DFT results

short-circuited IrAl(110)/wurtzite AlN(0001)/IrAl(110) capacitor, 8 cation planes thick, CsCl-type IrAl strained to fit the film, abrupt single-domain model, polarized from bottom to top, with one N vacancy in the outermost layer at the top interface, one per 83 Å², neutral cell, planes counted from the interface that the polarization points away from by r2SCAN+rVV10 (remark: not checked against measurements; the electrode is strained by up to 5.8%) => defect-induced band shift relative to the Fermi level in cation plane 7 -0.17 eV, defect-induced band shift relative to the Fermi level in cation plane 8 -0.22 eV
ferroelectric Pca2_1 Hf0.5Zr0.5O2(001) film sandwiched between Ti(0001) electrodes under short-circuit conditions, 8 cation planes thick, ordered alloy, hcp Ti strained to fit the film, abrupt single-domain model, polarization counted from cubic fluorite, polarized from bottom to top, with one O moved from the film's outermost layer into the electrode at the top interface, one per 79 Å², neutral cell, planes counted from the interface that the polarization points away from by r2SCAN+rVV10 (remark: not checked against measurements; the film became distorted at an interface) => defect-induced band shift relative to the Fermi level in cation plane 7 0.28 eV, defect-induced band shift relative to the Fermi level in cation plane 8 0.24 eV